Computed values

We ran PBEsol ΔSCF on r2SCAN+rVV10 geometries on a surface W atom (bonded to 10 W, and to 2 C and Ru of the adsorbate; 0.1 Å below the adsorbate-free surface's top heavy atom) beside reacted tricarbonyl(1,3-cyclohexadiene)ruthenium (split into C8H8O2Ru (on W) and CO (on W)) on bare W(110) (coverage 0.88 per nm²) (remark: its lab check passed, but had no case like this; other products may be lower) and found that its BE(W 4f7/2) relative to the Fermi edge with single-line experimental calibration is 31.18 eV and its W 4f7/2 binding energy shift relative to the substrate peak is -0.22 eV.
We ran r2SCAN ΔSCF on a W atom (bonded to 3 O at 2.11 to 2.46 Å and 7 W at 2.65 to 3.23 Å; in the electrode's outer plane) in a stack of W(110)/m-HfO2(010)/W(110) stack with 5.6 extra O atoms per nm² (remark: atoms' shifts narrowly missed their lab check; one small model of the interface) and found that its W 4f7/2 XPS peak position in binding energy (EF = 0, calibrated to one measured peak) is 31.68 eV and its W 4f BE shift vs. the electrode-interior average is 0.58 eV.